rhombohedral ordered Mg0.5Cd0.5O (space group R-3m) was studied in r2SCAN, where its electron effective mass equals 0.26 mₑ.
Within LDA, orthorhombic Al2Ru (space group Fddd) is found to have an attenuation length at a wavelength of 30.4 nm from time-dependent DFT of 36.6 nm, an attenuation length at a wavelength of 58.4 nm from time-dependent DFT of 20.1 nm, a TDDFT reflectance at 30.4 nm of 0.45 % and a TDDFT reflectance at 58.4 nm of 12.5 %.